Q: What does r2SCAN give for Al3Sc (Pm-3m, cubic) (L12 phase, under P = 8 GPa, shear on the (111) plane in the [11-2] direction, remaining stress components relaxed, shear stress and strain referred to the hydrostatically compressed state)?
A: The change in volume when sheared to 1.4% strain is 0.0 %, the change in volume when sheared to 3.5% strain is 0.1 %, the change in volume when sheared to 7% strain is 0.2 %, the change in volume when sheared to 10.5% strain is 0.5 %, the change in volume when sheared to 14% strain is 0.9 % and the change in volume when sheared to 17.5% strain is 1.5 %.